Computed values

* Sc3SiSe2 (space group Immm): RPBE (remark: +0.43 eV on another face) E_ads(H) − E_ads(NH2) (RPBE) 0.14 eV